Calculated properties

Bi1 Cu1 Pt1 Se3 (P2₁2₁2₁)
functional: r2SCAN meta-GGA
enthalpy of formation: -0.38 eV/atom